Computed values

Task: estimate the DFT-r2SCAN result for the (111) surface of Ir15Ga16 (Fm-3m).
Answer: surface energy 1.58 J/m²

Task: estimate the DFT-r2SCAN result for a (10$\bar{1}$4)-oriented surface of nickel aluminum silicide Ni$_{3}$Al$_{2}$Si$_{3}$ (#160) (without spin polarization).
Answer: surface energy 1.45 J/m²

Task: estimate the DFT-r2SCAN result for a neutral O vacancy defect (VO) in InSiAsO$_{6}$ (#149).
Answer: change of the net moment by a vacancy 0.00 μB

Task: estimate the DFT-r2SCAN result for UZr2C3 (C2/m).
Answer: lowest plasma frequency of any direction 2.78 eV, highest plasma frequency of any direction 3.08 eV, plasma frequency along a 3.00 eV, plasma frequency along b 2.86 eV, plasma frequency along c 2.80 eV and root-mean-square Fermi velocity 2.96 10⁵ m/s